- clean W(110), B atom (bonded to 4 H and B) of intact adsorbed B2H6, coverage 0.88 per nm²: r²SCAN ΔSCF on r²SCAN+rVV10 geometries (remark: its lab check passed, but had no case like this; partly dissociated, with a bond stretched by over 18%; at best metastable, as a reacted form is lower) BE(B 1s) relative to the Fermi edge with single-line experimental calibration 188.73 eV
- clean RuAl(110), B atom (bonded to 3 H, and to 2 Ru and Al of the surface) of intact adsorbed BH3, coverage 1.00 per nm²: PBEsol ΔSCF on r²SCAN+rVV10 geometries (remark: its lab check passed, but had no case like this; partly dissociated, with a bond stretched by over 18%) BE(B 1s) relative to the Fermi edge with single-line experimental calibration 189.11 eV
- pristine surface of amorphous InGaZnO$_{4}$, B atom (bonded to 3 F, and to O of the surface) of intact adsorbed BF3, coverage 0.86 per nm²: PBEsol ΔSCF on r²SCAN+rVV10 geometries (remark: its lab check passed, but had no case like this; one small patch, and a learned potential made the glass) B 1s binding energy (referenced to the vacuum level of the adsorbate-free surface, calibrated to one measured line) 199.67 eV
- h-BN on monolayer MoS2, mean line of the regular B atoms inside the h-BN in a stack: HSE06 ΔSCF on HSE06+D3(BJ) geometries (remark: one small model of the interface) core-level B 1s binding energy (from the valence band maximum of monolayer MoS2, calibrated to one measured line) 188.67 eV